Within r2SCAN meta-GGA, substitutional N on an O site near the amorphous HfO₂/amorphous In₃GaZn₂O₈ interface (at a depth of 0.5 Å in amorphous HfO₂ from interface 1, with 2 Hf, 1 In and 1 Zn nearest neighbors) (remark: one site in one model; includes a wider rearrangement of the stack; not converged with the cell's size; the same calculation in HSE06 missed its lab check) is found to have a thermodynamic transition level ε(+5/+4) relative to the valence band maximum of amorphous In₃GaZn₂O₈ of 0.31 eV and a thermodynamic transition level ε(+4/-1) relative to the valence band maximum of amorphous In₃GaZn₂O₈ of 0.42 eV.